DFT results

r²SCAN gives tetragonal Bi3O4Cl (P4/mmm) an E_f of -1.35 eV per atom.
RPA@r²SCAN gives rhombohedral La2Rh intermetallic (R-3m) (remark: doubtful: it includes the strain energy of another functional's geometry) an E_f of -0.40 eV per atom.
LDA predicts that trigonal Nb3HfS6Te2 (P3m1) (remark: doubtful: it includes the strain energy of another functional's geometry) has an E_f of -1.09 eV per atom.
r²SCAN gives orthorhombic KNaS (potassium sodium sulfide) (Pnma) an E_f of -1.04 eV per atom.
r²SCAN predicts that cubic Ca6TiO8 (calcium titanium oxide) (Fm-3m) has an E_f of -3.28 eV per atom.
LDA predicts that hexagonal TaSiC2 (P63mc) has an E_f of 0.11 eV per atom.
PET-OMAD-S (machine-learned potential) predicts that hexagonal Zr4Al7B (zirconium aluminum boride) (P-6m2) has an E_f of -0.38 eV per atom.
WC gives tetragonal In2Te3 (indium telluride) (I41md) an E_f of -0.22 eV per atom. When In2Te3 (F-43m) is measured, the formation enthalpy is -47 kcal/mol, or -0.408 eV/atom (298 K).
RPA@r²SCAN gives monoclinic BSCl (P21/m) an E_f of -0.79 eV per atom.
MACE-MPA-0 (machine-learned potential) gives Cu2GaAlSe4 (I-42m) an E_f of -0.56 eV per atom.
PBEsol gives orthorhombic NbRu intermetallic (Pmmn) an E_f of 0.09 eV per atom.
r²SCAN+D3(BJ)-ATM gives hexagonal MgScAu2Si2 (magnesium scandium gold silicide) (P-6m2) an E_f of -0.64 eV per atom.